Ga<sub>8</sub>Ag<sub>3</sub>Mg<sub>3</sub> [Immm]; DFT-r2SCAN; ħω_p (r²SCAN) 5.12 eV; line resistivity at 8 nm linewidth and 300 K (square cross-section, r2SCAN) 29.1 μΩ cm; r2SCAN electron-phonon resistivity at 77 K in the Ziman approximation 3.50 μΩ cm; electron transport lifetime τ<sub>tr</sub> at 300 K (Drude model, r2SCAN) 10.5 fs; phonon-limited temperature coefficient of resistivity α (r2SCAN, 300 K) 0.349 % per K; resistivity anisotropy ρ<sub>max</sub>/ρ<sub>min</sub> (r2SCAN) 1.73
SnV<sub>8</sub> [I4/mmm]; the bands' velocities (r2SCAN, with PBEsol's spin-orbit correction); ħω_p (r²SCAN) 3.40 eV
SrCdGa [C2/m]; DFT-r2SCAN; ħω_p (r²SCAN) 3.72 eV; line resistivity at 8 nm linewidth and 300 K (square cross-section, r2SCAN) 53.0 μΩ cm; r2SCAN electron-phonon resistivity at 77 K in the Ziman approximation 7.69 μΩ cm; Drude relaxation time at 300 K 9.32 fs; phonon-limited temperature coefficient of resistivity α (r2SCAN, 300 K) 0.346 % per K; resistivity anisotropy ρ<sub>max</sub>/ρ<sub>min</sub> (r2SCAN) 2.11
VTaC [P3m1]; the bands' velocities (r2SCAN, with PBEsol's spin-orbit correction); ħω_p (r²SCAN) 2.62 eV